Simulation summary

HSE06+SOC gives electrons in Li2(BF4)F (I41/amd) a thermoelectric power at 900 K and a carrier density of 1e+18 cm⁻³ of -592 μV/K, a thermoelectric power at 900 K and a carrier density of 1e+19 cm⁻³ of -394 μV/K, a thermoelectric power at 900 K and a carrier density of 1e+20 cm⁻³ of -204 μV/K and a thermoelectric power at 900 K and a carrier density of 1e+21 cm⁻³ of -66 μV/K.